First-principles data

1. HfSiO4 (space group I41/amd), +1% biaxial strain in the (001) plane, other dimensions held: GLLB-SC computed energy gap 8.7 eV; vs measured: unstrained HfSiO4 (amorphous): band gap = 6.0 eV
2. C4H7I2NS2 (space group Cc), at 2.5 GPa: PBEsol+D3 computed energy gap 2.0 eV
3. cubic HgSnBi₂ (space group Fm3̄m): HISS mean density of states in a window of roughly ±0.4 eV centred on EF 0.489 states/eV per atom
4. tetragonal ordered Sn₀.₅Ge₀.₅O₂ (space group I4̄m2): HSE formation enthalpy -1.6 eV atom⁻¹